First-principles data

* wurtzite AlN (P63mc), Y on Al's site next to Y on Al's site, charge -1, spin 1/2, about Cs symmetry, nucleus: Al with 4 N at 1.86 to 1.94 Å, 3.08 Å from the atom with the most spin: HSE06 (remark: the isotropic part lacks core polarization) smallest-magnitude principal value of the ²⁷Al hyperfine tensor 21.1 MHz, ²⁷Al principal hyperfine constant Aii (middle in magnitude) 21.1 MHz, ²⁷Al principal hyperfine constant Aii (largest in magnitude) 47.7 MHz
* α-Al2O3 (R-3c), Ca on the Al site, charge 0, spin 1/2, about C1 symmetry, nucleus: Al with 6 O at 1.84 to 2.00 Å, 1.87 Å from the atom with the most spin: HSE06 (remark: the isotropic part lacks core polarization) smallest-magnitude principal value of the ²⁷Al hyperfine tensor -9.57 MHz, ²⁷Al principal hyperfine constant Aii (middle in magnitude) -12.3 MHz, ²⁷Al principal hyperfine constant Aii (largest in magnitude) -12.5 MHz